Computed values

Q: What does B2GP-PLYP-D3(BJ)//ωB97X-D3(BJ) give for gaseous Co(SiH3)(CO)4 (name: tetracarbonyl(silyl)cobalt) (remark: not checked against measurements; the double hybrid and the other functionals disagree; spin-contaminated)?
A: The ionization energy without geometry relaxation is 10.37 eV, the adiabatic ionization potential is 10.02 eV, the vertical electron affinity is -1.63 eV, the adiabatic electron affinity EA_ad is -0.70 eV and the VDE (anion) is 0.61 eV.

Task: estimate the HSE06-D3(BJ)//r2SCAN+rVV10 result for the reaction SiH4(g) + Cl* → H* + SiH3Cl(g) (exchange with a surface group; the two bonds swap partners) at a surface Si atom on chlorine-covered silicon (001) 2×1 surface (surface supercell of 2.36 nm²) (remark: not checked against measurements).
Answer: E<sub>a</sub> (relative to the adsorbed state) 1.53 eV, E<sub>TS</sub> relative to separated reactants 1.36 eV and reverse barrier height with respect to the products in their adsorbed state 1.35 eV

Q: What does transition-state theory on rev-vdW-DF2//r2SCAN+rVV10 give for the reaction Ru(tmm)(CO)3 → Ru(CO)3* + tmm* (Ru(tmm)(CO)3 = tricarbonyl(trimethylenemethane)ruthenium) at a full inhibitor layer of butanethiol (bound by BuSH → C4H9S* + H*; 5.1 per nm²), less one molecule per cell, on bare TiSi<sub>2</sub>(001) in the C54 phase (surface cell area 1.57 nm², p = 10 Pa) (remark: not checked against measurements; from a constrained structure, not a true saddle; the final products' energy is unknown; the slab has a lower form; with estimated vibrations)?
A: The log10 of the net rate per site in s⁻¹ at 150 °C, for this reaction in the absence of competing ones is -42.3, the log10 of the net rate per site in s⁻¹ at 250 °C, for this reaction in the absence of competing ones is -34.6 and the log10 of the net rate per site in s⁻¹ at 350 °C, for this reaction in the absence of competing ones is -29.4.

Task: estimate the LC-ωPBE-D3(BJ)/SMD//B3LYP-D4 result for the aqueous cleavage of the Ge-O bond of GeH2(GeH3)-OH (a cluster model of germanium) by HF2⁻ (3 added explicit waters, c(etchant) = 1 mol/L, along the associative path) (remark: this method missed its lab check; rough, as its top isn't a saddle).
Answer: activation free energy at 25 °C (largest rise from the reactants or any earlier minimum) 55.7 kJ mol⁻¹ and lg(k/s⁻¹) per bond from Eyring theory at 25 °C and c(etchant) = 1 mol/L 3.0